Simulation summary

When alpha-hafnium oxide phosphate is calculated with r2SCAN+rVV10, the calculated bandgap energy is 5.6 eV.